Sr$_{3}$LaBi$_{3}$ in #198 by r²SCAN+rVV10 -> density 6.74 g/cm^3, E$_{hull}$ (compound itself excluded from the hull) 6 meV per atom, cohesive energy of the solid 3.72 eV per atom
DyCu4Ag in F-43m by phonons alone in r²SCAN, at 300 K -> electronic mean free path ℓ at T = 300 K calculated with r²SCAN 7.6 nm
AuTaO$_{4}$ in #15 by r²SCAN+rVV10 -> shear modulus 52 GPa, Young's modulus 128 GPa
WRu$_{3}$ in #194 by DFT (r2SCAN) -> Fermi velocity 3.92 10⁵ m/s
Y2SnO2S2 in R-3m by r²SCAN with the gap of HSE06, with independent particles -> film extinction coefficient at 193 nm 2.36, film refractive index at 193 nm 1.54
Zn$_{3}$Al$_{2}$Ge$_{3}$P$_{8}$ in #81 by DFT (r2SCAN) -> magnetization M 0.00 μ_B/atom
Ag$_{2}$Zn$_{2}$ThSiO$_{4}$(AsO$_{4}$)$_{2}$ in #15, (010) surface by DFT (r2SCAN) -> ionization potential 5.86 eV
BeBCN$_{3}$ in #1 by rev-vdW-DF2 -> magnetization M 0.00 μ_B/atom